First-principles data

Crystal	Space group	Case	Functional	Remark	Result
aminated monoclinic HfO2(001) (bridging NH2: 3.8 nm⁻², bridging OH: 3.8 nm⁻²)	-	surface O atom (bonded to H and 2 Hf, and to Hf of the adsorbate; donating an H bond to O; 0.9 Å below the adsorbate-free surface's top heavy atom) beside the adsorbed product of the step N-H* + HfCl4 → N-HfCl3* + HCl, at a coverage of 0.95/nm²	HSE06 ΔSCF on r²SCAN+rVV10 geometries	its lab check passed, but had no case like this; the surface is metastable, as it has a lower form; the product may have lower forms	oxygen 1s ionisation energy referred to the adsorbate-free surface's vacuum level after calibration against a single measured line 536.43 eV; XPS chemical shift of O 1s from the substrate component 1.74 eV
ZrCp(NMe2)3 adsorbed on dried amorphous SiO2, with strained, exposed Si and 1.4 free OH per nm²	-	associative (non-dissociative) adsorption at 0.69 nm⁻²	rev-vdW-DF2//r²SCAN+rVV10	the same calculation in r2SCAN+rVV10 missed its lab check; partly dissociated, with a bond stretched by over 18%; one small patch, and a learned potential made the glass; the surface is metastable, as it has a lower form; at best metastable, as a reacted form is lower in r2SCAN+rVV10	adsorbate binding energy Eb (more negative = stronger binding) -3.11 eV
amorphous 2:2:1 indium-gallium-zinc oxide	-	In atom (bonded to 5 O; to 6 O without the defect; 3.43 Å from the defect) at interstitial H (charge -1; as H on metal; nearest metals In at 1.9 Å, In at 2.0 Å, In at 2.8 Å, In at 3.1 Å and In at 3.4 Å)	r²SCAN	not checked against measurements; a learned potential made the glass; usually not the lowest form at this charge; without the cell's charged background, about 0.2 eV higher per unit of positive charge; with the core hole its sign may differ	ΔEB(In 1s, initial state) with respect to the pristine-film In average 0.23 eV; initial-state ΔBE(In 1s) vs. the same atom without the defect 0.00 eV
inward diffusion of F at the Al-terminated γ-TiAl(110) surface	-	indices of the four-atom cell, 1.5 F atoms/nm², from its most stable site up to 2.15 Å deep to that 2.15 to 5 Å deep	r²SCAN+rVV10 on rescaled rev-vdW-DF2 geometries	not checked against measurements; the slab may have a lower magnetic state	energy barrier for the entire pathway, neglecting zero-point vibrational energy 0.72 eV
Fe_i in amorphous SiO2	-	for q = +1, averaged over cells with only the lowest-energy site of each counted	r²SCAN	a learned potential made the glass	Bader charge of Fe 0.86 e; total magnetization 3 μ_B
reactant complex of the gas-phase reaction Mo(MeCp)(CO)(NO) + Si(OH)(NH2)3 → MoH(OSi(NH2)3)(MeCp)(CO)(NO)	-	singlet; second reactant: a molecular model of a silanol on nitride; surface modeled: silicon nitride	PBE0-D3(BJ)//ωB97X-D3(BJ)	not checked against measurements	298 K enthalpy referenced to the isolated reactants -162.7 kJ mol⁻¹
gas-phase dissociation RhCp(C2H4)(CO) → RhCp(CO) + C2H4	-	-	PBE0-D3(BJ)//ωB97X-D3(BJ)	not checked against measurements; a ground state's spin is unsure	bond dissociation energy D_0 2.07 eV
bare TiN(100) slab	-	reaction InCp → C5H4In* + H* (by C-H scission, with the H going to the surface's N; InCp = (cyclopentadienyl)indium), lateral cell area: 1.16 nm²	r²SCAN+rVV10	its electronic state is in doubt	Bader charge on the reacting Ti atom in the transition state 1.89 e; Bader charge on the reacting N atom in the transition state -1.74 e; Bader charge on the reacting C atom in the transition state -0.52 e; Bader charge on the reacting H atom in the transition state 0.36 e
amorphous Si3N4 with 4.3 NH2 and 4.3 NH per nm²	-	reaction N-H* + AlMe3 → N-AlMe2* + CH4 (AlMe3 = trimethylaluminium), 1.16 nm² cell, gas at 10 Pa	transition-state theory on ωB97M-V//r²SCAN+rVV10	r2SCAN+rVV10 missed its lab check on sticking probabilities; its edge-sharing tetrahedra may be unusually reactive; one patch of a glass that a learned potential made; the slab has a lower form	base-10 logarithm of the per-site net rate in s⁻¹ at 150 °C, assuming no competing reactions -0.5; base-10 logarithm of the per-site net rate in s⁻¹ at 250 °C, assuming no competing reactions 1.9; base-10 logarithm of the per-site net rate in s⁻¹ at 350 °C, assuming no competing reactions 1.6; base-10 logarithm of the per-site net rate in s⁻¹ at 450 °C, assuming no competing reactions 1.1
Al3Zr	I4/mmm	complex of one Al atom on an Zr site and one Zr vacancy, Strukturbericht D0_23	PBEsol	the same calculation in r2SCAN missed its lab check on diffusion in compounds; a lower path may exist	activation energy for migration within the ab plane 3.32 eV; sum of defect formation energy and basal-plane migration barrier, stoichiometric crystal at 300 °C 6.70 eV; c-axis migration barrier 4.83 eV; activation energy for diffusion along c (formation + migration), stoichiometric crystal at 300 °C 8.21 eV
amorphous Al2O3 on amorphous SiO2	-	added F atom (bonded to 2 Al at 1.74 to 1.80 Å with an angle of 105°; 1.1 Å into the amorphous Al2O3 from the interface) at an O vacancy with added F (charge -1; 1.1 Å into the amorphous Al2O3 from the interface) in a stack	HSE06	one small model of the interface; atoms move off their sites	q_F (IAO, ground state) -0.50 e
copper adatom on palladium (110)	-	-	PBEsol	-	ΔE for adatom–surface atom exchange 0.028 eV
Ru(0001), with a quarter layer of O in hcp hollows (2×2)	-	reaction Hf(NEtMe)4 → Hf(NEtMe)3* + NEtMe* (Hf(NEtMe)4 = tetrakis(ethylmethylamido)hafnium), 1.01 nm² cell	RPBE//r²SCAN+rVV10	r2SCAN+rVV10 missed its lab check on barriers; crowded by its periodic images	reaction barrier from the adsorbed state 0.20 eV; ΔETS (vs. separated reactants) 1.62 eV
CHCCHCCH/Mo(321) adsorption system	-	-	rev-vdW-DF2	-	smallest bond length between C of the adsorbate and Mo of the surface 2.15 angstrom; longest C–H bond in the adsorbed species 1.11 angstrom; d_max(C-C) within the adsorbate 1.47 angstrom
indium gallium oxide (amorphous, 3 In per 1 Ga)	-	In atom (bonded to 5 O; to 6 O without the defect; 3.42 Å from the defect) at interstitial H (charge -1; as a hydroxyl; nearest metals Ga at 2.5 Å, In at 2.6 Å, In at 2.9 Å, Ga at 3.0 Å and In at 3.1 Å)	HSE06 on r²SCAN geometries	such values missed their lab check, which had only other elements; a learned potential made the glass; metals trap two of the electrons, and in HSE06 such forms are almost never as stable as charge +1	¹¹⁵In quadrupolar coupling constant C_Q -246 MHz
I atom loss from gaseous YI2(OH) to form YI(OH)	-	-	CCSD(T)//ωB97X-D3(BJ)	not checked against measurements	bond dissociation energy D_0 3.88 eV
Pd at the coincidence interface of Cu(111) with Si-terminated 3C-SiC(111)	-	substituting for Cu 1.0 Å from the interface plane, one solute atom per 0.72 nm², matched at 13:9 surface cells, rotated by 13.9°, SiC strained by -1.4% and -1.4%	r²SCAN	not checked against measurements; an idealized interface, with no sites tried inside the SiC	dopant or impurity segregation energy, bulk Cu substitutional site as zero (negative if trapped) -0.23 eV
Mg-substituted wurtzite ZnO (66.7% cation-site substitution)	-	(0001) film, in-plane biaxial strain +2%, a single quasi-random Mg32Zn16O48 configuration	r²SCAN+rVV10	-	effective coordination number of magnesium 4.0; average bond length of Mg 1.978 angstrom; effective coordination number of zinc 4.0; average bond length of Zn 1.987 angstrom; effective coordination number of oxygen 4.0; average bond length of O 1.981 angstrom
zirconium-doped o-HfO2 (Pbcn), dopant content 50% of cation sites	-	cell and ions relaxed to zero stress, single Hf16Zr16O64 SQS cell	r²SCAN	not checked against measurements	energy difference from the polar Pca2_1 phase, E − E(Pca2_1) 47.0 meV per formula unit
Σ85 (760)[001] symmetric tilt grain boundary in fcc Rh	-	-	PBEsol	the same calculation in r2SCAN missed its lab check; a lower structure may exist; may depend on the cell's size	specific grain boundary energy 1.160 J m-2
α-Al2O3	R-3c	interstitial Rh, charge +3	r²SCAN	-	net atomic charge from Bader analysis for one Al atom 1.1 Å from the center of the defect 2.48 e; average net Bader charge of 3 oxygen atoms at a distance of 1.6 Å from the defect centre -1.53 e; average net Bader charge of 3 oxygen atoms at a distance of 2.7 Å from the defect centre -1.69 e; average net Bader charge of 3 oxygen atoms at a distance of 2.8 Å from the defect centre -1.41 e; average net Bader charge of 3 aluminum atoms at a distance of 3.1 Å from the defect centre 2.51 e; net atomic charge from Bader analysis for one Al atom 3.4 Å from the center of the defect 2.49 e
bare Cu(111)	-	reaction SiMe(NMe2)3 → SiMe(NMe2)2* + NMe2* (SiMe(NMe2)3 = tris(dimethylamino)(methyl)silane), 0.88 nm² cell	optB88-vdW//r²SCAN+rVV10	not checked against measurements	reaction energy from the separated reactants to the adsorbed products, with the surface annealed -0.24 eV
adlayer of TiCp on Si-terminated C49-TiSi2(021) (axes a < c < b)	-	simulation cell of 1.9 nm² in the surface plane	RPBE//rev-vdW-DF2	not checked against measurements; a forced packing, past saturation; the program warned about an electronic state	adsorbate formation energy averaged over the layer, 4.7 nm⁻², with chemical potentials set by Ti(s), CH4(g) and H2(g) 5.99 eV
amorphous In-Ga oxide (In:Ga = 1:5)	-	Ga atom (bonded to 5 O; 3.71 Å from the defect) at an O vacancy holding two H (charge 0; as two H on metals; the missing O was bonded to 3 Ga; nearest metals Ga at 2.0 Å, Ga at 2.0 Å, Ga at 2.5 Å, Ga at 3.2 Å and Ga at 3.6 Å)	LAK on r²SCAN geometries	such values missed their lab check; a learned potential made the glass	C_Q (e²qQ/h) of ⁷¹Ga -22.2 MHz
gaseous AlC4Cl2H10NO in the saturated vapor over solid Al2(dmae)2Cl4	-	molecular crystal, space group P21/c, Z = 2 in the primitive cell, hypothetical structure based on the Ga analogue	r²SCAN+rVV10//rev-vdW-DF2	the same calculation in rev-vdW-DF2 missed its lab check on differences between like compounds; melting and decomposition are ignored	mole fraction x at the 1 Torr vapor-pressure temperature 0.0026
bixbyite In2O3	Ia-3	N on O's site next to a vacancy of O, charge +1, atom: N with 4 In at 2.10 to 2.23 Å, part of the defect	HSE06 ΔSCF on r²SCAN geometries	such values missed their lab check	N 1s binding energy minus that of nitrogen substituting for oxygen in charge state -1 1.38 eV
non-crystalline Ga2O3	-	O atom (bonded to 3 Ga at 1.85 to 1.96 Å) (the lower in coupling of 2 such), defect-free, melt-quenched sample 2	r²SCAN with semicore states	such values missed their lab check; a learned potential made the glass; the sign means little, as η is near 1	oxygen-17 quadrupolar coupling C_Q 3.55 MHz
amorphous InGaZnO4 of low density (4.75 g/cm³)	-	O atom (bonded to 1 Ga and 2 Zn; 2.43 Å from the defect) at interstitial H (charge +1; as a hydroxyl; nearest metals Ga at 2.6 Å, In at 2.8 Å, Ga at 2.9 Å, Zn at 3.0 Å and Zn at 3.4 Å)	LAK on r²SCAN geometries	such values missed their lab check; a learned potential made the glass	oxygen-17 quadrupolar coupling C_Q 3.39 MHz
isolated slab with 4 metal-atom layers built from bulk ferroelectric Pca21 Hf0.5Zr0.5O2 in the (001) orientation	-	clean slab, polar axis along c, alternating Hf/Zr layers, in-plane lattice constants optimized, areas and face polarity labels taken from the as-cut slab	r²SCAN+rVV10	not checked against measurements; the film left that phase as it relaxed, and what it became depends on the search	average bond length in cation layer 1 from the positive polar surface 2.066 angstrom; average bond length in cation layer 2 from the positive polar surface 2.109 angstrom; average bond length in cation layer 3 from the positive polar surface 2.109 angstrom; average bond length in cation layer 4 from the positive polar surface 2.066 angstrom
Al4Ca	I4/mmm	O at an interstitial site	RPBE	not checked against measurements	formation energy above that of the most favorable O site, at the Al-rich extreme where the formation energy of a native defect falls to zero 0.00 eV; formation energy above that of the most favorable O site, at the Ca-rich extreme where the formation energy of a native defect falls to zero 0.29 eV; formation energy relative to the most stable O site, at the midpoint of the chemical potential range 0.00 eV
gas-phase reaction InMe2(O2CH) → InHMe2 + CO2	-	-	transition-state theory on ωB97M(2)//PBE0-D3(BJ)	not checked against measurements	log10[k∞(200 °C)/s⁻¹] -3.7; log10[k∞(300 °C)/s⁻¹] -0.7; log10[k∞(400 °C)/s⁻¹] 1.4
bare monoclinic-phase ZrO2 (-111) substrate	-	Si atom (in ClH2Si; bonded to 2 H and Cl, and to O of the surface) of reacted SiH2Cl2 (split into ClH2Si (on O and Zr) and Cl (on Zr)), at a coverage of 0.75/nm²	HSE06 ΔSCF on r²SCAN+rVV10 geometries	its lab check passed, but had no case like this; other products may be lower	silicon 2p3/2 ionisation energy referred to the adsorbate-free surface's vacuum level after calibration against a single measured line 107.36 eV